Calculated properties

With PET-OMat-S (machine-learned potential), we obtain for Mn3Pt2Re3 (P-6m2) an average volume per atom of 14 Å³/atom.

With GGA-PBE, we obtain for LuYCo4 (F-43m) (+2% uniaxial strain along [110]) an average volume per atom of 15 Å³/atom.